First-principles data

* CdSnCuO3 (space group Pmm2): PBEsol computed band gap E_g 0.00 eV
* beta-quartz SiO2: HSE06 computed band gap E_g 7.33 eV [experiment: SiO2 (phase not stated): band gap = 9.0 eV (300 K)]
* Ba2SnPbO6 (barium tin lead oxide) (space group Fm-3m), (001) biaxial strain, ε = -2%: PBE computed band gap E_g 0.00 eV
* MoWSSe3 (space group P3m1): HSE06 computed band gap E_g 1.27 eV
* Bi2Na3PS6 (space group P-3m1): PBEsol computed band gap E_g 0.15 eV
* WNbTe4 (tungsten niobium telluride), atomically thin sheet: PBEsol computed band gap E_g 0.00 eV
* InGa6YN8 (indium gallium yttrium nitride) (space group P-42m): PBE computed band gap E_g 1.14 eV
* Na3BN2 (space group P2_1/c), (100) biaxial strain, ε = -1.6%: PBEsol computed band gap E_g 1.76 eV